First-principles data

| crystal | case | functional | remark | area-normalised count of contacts from film niobium to electrode strontium [per nm²] | closest Nb(film)···Sr(electrode) contact [Å] | average contact length d_avg from niobium in the film to strontium in the electrode [Å] | area-normalised count of contacts from film potassium to electrode strontium [per nm²] | closest K(film)···Sr(electrode) contact [Å] | average contact length d_avg from potassium in the film to strontium in the electrode [Å] |
|---|---|---|---|---|---|---|---|---|---|
| tetragonal (P4mm) KNbO3(001) sandwiched between SrO-terminated SrMoO3(001) electrodes under short-circuit conditions | 17 cation planes thick, ending in NbO2, cubic perovskite SrMoO3 strained to fit the film, abrupt single-domain model, at the interface that the polarization points toward | r2SCAN+rVV10 | not checked against measurements | 25.4 | 3.47 | 3.47 | 6.3 | 4.05 | 4.05 |